NbPd3 (No. 194) was studied in LDA (VWN), where its calculated band gap equals 0.00 eV. Within r²SCAN, the ordered Ba0.5Ca0.5Ni2Ge (11-20) surface (No. 187) (10.2 Å film) is found to have a calculated band gap of 0.00 eV.